Simulation summary

2H-WS2 (space group P63/mmc), N on S's site, 2H polytype, at the measured lattice, charge 0, C3v symmetry | r2SCAN | mean separation of the defect's nitrogen atom from 3 neighbouring tungsten atoms 2.011 Å | net spin magnetic moment 1 Bohr magnetons